First-principles data

clean nickel (111) surface, ordered monolayer of the thiol C12H26S (R-SH → RS* + ½ H2, R = dodecyl), 4.81 × 10¹⁴ molecules/cm², 1 per cell
functional: BEEF-vdW on rev-vdW-DF2 geometries
remark: not checked against measurements; uncertain by about 0.2 μB
coating-induced spin moment change of the ferromagnetic slab: -0.3 μB per molecule